According to ωB97X-D3(BJ), gaseous CdH2⁻ (doublet, anion of: cadmium dihydride) (remark: the ion is at best metastable) has a Cd–H distance (center to ligand) of 1.764 Å and an angle subtended at Cd by two H atoms of 137 °.